Simulation summary

compound, functional, result
Sn(101)–1L MoTe2 interface, r2SCAN+rVV10, work per unit area to rigidly separate the interface 0.410 J/m²; vertical distance between the monolayer and the surface 3.298 angstrom; contact work function 4.168 eV; vacuum-level shift ΔE_vac upon sheet adsorption 0.051 eV
Ba(110) on LaScO3(001) (orthorhombic perovskite structure), r2SCAN+rVV10, interface distance d_int 1.87 angstrom
Cs2TeBr6(111)/Ge2Sb2Te5(0001) heterojunction, r2SCAN+rVV10 with HSE06 band edges, valence-band edge of Cs2TeBr6 above that of Ge2Sb2Te5 -1.69 eV; conduction-band edge of Cs2TeBr6 above that of Ge2Sb2Te5 0.42 eV
2D heterostructure Mo0.75W0.25Se2/PtSeS, r2SCAN+rVV10 with HSE06 band edges, conduction-band edge of Mo0.75W0.25Se2 above that of PtSeS 0.754 eV